{"formula": "Nb(CH3)Cl adsorbed on the (10-12) facet of NbSi2 with Si as the terminating layer", "xc": "rev-vdW-DF2", "shortest bond from adsorbate Nb to surface Si [Å]": 2.58, "shortest bond from adsorbate Nb to surface Nb [Å]": 2.99, "shortest bond from adsorbate C to surface Nb [Å]": 2.60, "shortest bond from adsorbate H to surface Nb [Å]": 2.23, "Nb-C bond length within the adsorbate [Å]": 2.25, "longest C-H bond length within the adsorbate [Å]": 1.13}